First-principles data

compound, symmetry, case, functional, remark, electron effective mass m* [m0]
CsAg3O2 (cesium silver oxide), No. 164, -, PBE, -, 1.28
InGa2Al3P6 (indium gallium aluminum phosphide), No. 8, -, PBEsol, doubtful, 0.36
ordered Ga0.25Al0.75N, No. 8, (001) in-plane biaxial strain of -2.25%, LDA, -, 0.31
GeSi5, No. 44, "+2.4% shear, axes [100] and [001]", r2SCAN, doubtful, 0.28